Calculated properties

C12H12AgK5N2O22S4 (P-1) by r²SCAN+rVV10 -> first-neighbor distance r(O–H) 0.97 Å, first-neighbor distance r(C–H) 1.08 Å, first-neighbor distance r(O–N) 1.24 Å, first-neighbor distance r(C–O) 1.26 Å, smallest carbon–carbon separation d_min 1.37 Å, first-neighbor distance r(O–S) 1.46 Å
intermetallic Ba3Ni4In4 (I-43m) by r2SCAN -> R(450 nm) 47 %, R(550 nm) 53 %, R(633 nm) 56 %, R(650 nm) 56 %
Y3AsTe3 (P6_3/m) by r²SCAN+rVV10 -> E_f -1.60 eV atom⁻¹
samarium dysprosium oxide (Sm3DyO6) (R-3) by r2SCAN -> m_h (∥ ab) 4.5 m₀, hole effective mass along [001] 17 m₀
Nb3W(PO4)6 (R3) by r²SCAN+U -> saturation magnetization 0.072 T
intermetallic TaMn (Pm-3m) by r2SCAN -> ε_2^inter(3 eV) 30, ε_2^inter(5 eV) 16
CH3NH3SnBr3 (Pm) by r²SCAN+rVV10 -> Bader volume averaged over N sites 13.2 Å^3, Bader volume averaged over H sites 5.2 Å^3, Bader volume averaged over Sn sites 23.2 Å^3, Bader volume averaged over C sites 10.2 Å^3, Bader volume averaged over Br sites 39.8 Å^3
gadolinium titanium oxide (Gd7Ti8O26) (P1) by r²SCAN+U -> m*_DOS (electrons) 10 m₀, conduction band effective density of states N_c at 300 K 8.5e+20 per cm³, E(next same-spin CB) − E(lowest CB) 0.04 eV, exchange splitting between the conduction band minima of the two spin channels 0.03 eV, hole effective mass m_p* 27 m₀, density-of-states mass m_d* for holes 8.6 m₀
C10H18CoN2O8 (P21/c) by r²SCAN+rVV10 -> size of the Co NMR quadrupolar coupling C_Q 112 MHz, highest nuclear quadrupole resonance frequency of cobalt 23.1 MHz
potassium silver rhenium bromide (KAg2ReBr8) (P-1) by r²SCAN+rVV10 -> 4p-projected electron count per Br site in the occupied bands 5.4, Br 4p-band center vs. VBM (occupied states) -2.52 eV
C4H4BrKN2O3 (P2_1/c) by r²SCAN+rVV10 -> K/μ 2.53, longitudinal sound velocity v_L 3.75 km s⁻¹, transverse speed of sound 1.91 km s⁻¹, Debye sound velocity v_D 2.14 km s⁻¹, T_D 275 K, κ_L,min 0.79 W/mK
cesium sodium zirconium chloride (CsNaZrCl6) (P-31c) by r²SCAN+rVV10 -> EFG V_zz (Cs) -4.38 ×10²¹ V/m², cesium electric field gradient (EFG) asymmetry parameter 0.00, size of the Cs NMR quadrupolar coupling C_Q 0.363 MHz, highest nuclear quadrupole resonance frequency of cesium 0.078 MHz, EFG V_zz (Na) 0.195 ×10²¹ V/m², sodium electric field gradient (EFG) asymmetry parameter 0.00
calcium bismuth arsenide (Ca5Bi2As2) (Cmce) by r²SCAN+rVV10 -> 4p-projected electron count per As site in the occupied bands 4.9, arsenic 4p band centre (filled states only, Fermi level at zero) -1.66 eV
intermetallic Mg2NiAu8 (Immm) by r2SCAN -> R(450 nm) 61 %, R(550 nm) 71 %, R(633 nm) 73 %, R(650 nm) 73 %
intermetallic Hf6Ni7Ga16 (Fm-3m) by r2SCAN -> shear modulus μ 73.2 GPa, E-modulus 188 GPa, Poisson's ratio 0.28, mass per unit volume 10.1 g/cm³, bulk modulus −V(∂P/∂V) 144 GPa, universal elastic anisotropy index 0.08
intermetallic Ta3VIr4 (P2/m) by r2SCAN -> bulk modulus B_0 290 GPa
C14H14Cl2CuN2O2 (P-1) by HSE06 -> calculated min. direct gap 3.32 eV
scandium zirconium cobalt germanide (ScZrCoGe2) (C2/m) by r2SCAN -> max. atomic-sphere spin moment m_s 0.99 μB
hafnium zirconium antimonide (HfZr2Sb3) (Cmcm) by r2SCAN -> EFG V_zz (Hf) -3.84 ×10²¹ V/m², hafnium electric field gradient (EFG) asymmetry parameter 0.04, size of the Hf NMR quadrupolar coupling C_Q 313 MHz, highest nuclear quadrupole resonance frequency of hafnium 67.0 MHz, EFG V_zz (Zr) 2.53 ×10²¹ V/m², zirconium electric field gradient (EFG) asymmetry parameter 0.78
strontium scandium fluoride (SrSc2F8) (C2/m) by r2SCAN -> hole effective mass m_h* at 9° to the [10−1] axis 4.9 m₀, hole mass along the b-axis 8.8 m₀, hole effective mass m_h* at 18° to the [101] axis 19 m₀
cesium rubidium mercury fluoride (Cs2RbHgF5) (Immm) by r²SCAN+SOC -> E_g (r2SCAN+SOC) 2.93 eV
strontium cadmium platinum oxide (Sr3CdPtO6) (R-3c) by GW (G₀W₀@r²SCAN) -> calculated band gap 3.99 eV
NaGdPdO3 (C2/m) by r2SCAN -> E_hull 57 meV atom⁻¹, crystal binding energy relative to isolated atoms 5.09 eV atom⁻¹, mass per unit volume 6.93 g/cm³
gallium fluoride (GaF3) (Im-3) by HSE06 -> calculated band gap 7.64 eV [experiment: GaF3 (R-3c): band gap = 9.8 eV]